DFT results

Zr₂NbPd(100) in P4/mmm, #123, top layer a half layer of Zr, then NbPd | r2SCAN | electron work function: 3.08 eV
BaIrSbO₆(101̄0) in P312, #149, top layer a half layer of BaO₂, then Sb, from the bulk band edges | HSE06 | valence band maximum below the vacuum level: 5.55 eV